## an O vacancy with added H near the interface of amorphous SiO2 on amorphous InGaZnO4, 1.5 Å into the amorphous SiO2 from interface 2
HSE results
remark: one site in one model; one charge is only metastable; the passivant doesn't stay bonded at the defect; includes a wider rearrangement of the stack; an unsure charge correction; this method missed its lab check
(+3/+1) charge transition level above the VBM of amorphous InGaZnO4: 3.56 eV